Simulation summary

According to DFT (LDA), W6AlGe (space group Pm-3) (remark: doubtful: it includes the strain energy of another functional's geometry) has a formation energy of 0.0 eV/atom.
According to AM05, MgCrO4 (space group Cmcm) has a formation energy of -2.2 eV/atom. When MgCrO4 (phase not stated) is measured, the formation enthalpy is -318.3 kcal/mol.
According to r²SCAN+D3(BJ), SnNaN (space group P6₃mc) has a formation energy of -0.3 eV/atom.
According to MACE-MPA-0 (machine-learned potential), tetragonal perovskite barium metaplumbate has a formation energy of -1.8 eV/atom.
At the PET-OMat-S (machine-learned potential) level, AlGa₂In₂N₅ (space group R3m) shows a formation energy of -0.4 eV/atom.
At the PBEsol+D3 level, Zn₂CdSSe₂ (space group I4̄m2) shows a formation energy of -0.6 eV/atom.
At the AM05 level, PbTiBa₂O₆ (space group Amm2) (remark: doubtful: it includes the strain energy of another functional's geometry) shows a formation energy of -2.4 eV/atom.
At the SevenNet-0 (machine-learned potential) level, PtRh₂Ru (space group I4̄m2) shows a formation energy of 0.0 eV/atom.
According to PBEsol+D3(BJ), GaBa₂K₂BO₆ (space group Cm) (remark: doubtful: it includes the strain energy of another functional's geometry) has a formation energy of -2.2 eV/atom.
At the SCAN level, Pb2TiHfO6 (space group P4mm) (remark: doubtful: it includes the strain energy of another functional's geometry) shows a formation energy of -2.7 eV/atom.
According to DFT-r2SCAN, ZrBa₂S₂Se₂ (space group I4/mmm) has a formation energy of -2.2 eV/atom.
At the DFT-r2SCAN level, W₂CdBaO₈ (space group I4̄m2) shows a formation energy of -2.3 eV/atom.